First-principles data

At the PBEsol on HSE06 geometries level, S on O's site in monoclinic HfO2 in P21/c (charge +3, spin 1/2, on the O site with 3 Hf at a mean 2.08 Å, about C1 symmetry, nucleus: Hf with 7 O at 2.09 to 2.25 Å and 1 S at 2.61 Å, 2.61 Å from the atom with the most spin) (remark: this charge is never the stable one; the isotropic part lacks core polarization) shows an isotropic ¹⁷⁷Hf hyperfine coupling a of -7.74 MHz and an axial ¹⁷⁷Hf hyperfine coupling b (A∥ = a + 2b) of 0.47 MHz.

At the RPA@PBEsol//r2SCAN+rVV10 level, HCl adsorbed on single-layer WSe2 without a substrate (coverage 0.66 per nm², intact) (remark: not checked against measurements) shows an adsorption energy (negative if bound) of -0.10 eV.